[rev-vdW-DF2] fragmentation of adsorbed SiCl2SiCl3 into SiCl3 and SiCl2 adspecies on Si-terminated NiSi2(111) (remark: further bonds break past the saddle): breaking Si–Si bond length in the transition state = 2.88 angstrom, ν‡ (magnitude of the imaginary frequency, fixed slab) = 24 cm^-1, net atomic Bader charges summed over the adsorbate in the transition state = -0.42 e, ZPVE correction to the forward barrier height = -0.04 eV